## alpha-AlF3, Ni_Al
HSE06 results
minimum Ni–F interatomic distance in charge state +1: 1.76 Å
off-center displacement of Ni (charge state +1): 0.00 Å
minimum Ni–F interatomic distance in charge state 0: 1.87 Å
off-center displacement of Ni (charge state 0): 0.00 Å
minimum Ni–F interatomic distance in charge state -1: 1.95 Å
off-center displacement of Ni (charge state -1): 0.00 Å

## fluorite CaF2, Ni_i
HSE06 results
minimum Ni–F interatomic distance in charge state +3: 2.05 Å
minimum Ni–F interatomic distance in charge state +2: 2.06 Å
minimum Ni–F interatomic distance in charge state +1: 2.12 Å
minimum Ni–F interatomic distance in charge state 0: 1.80 Å
minimum Ni–Ca interatomic distance in charge state -2: 2.32 Å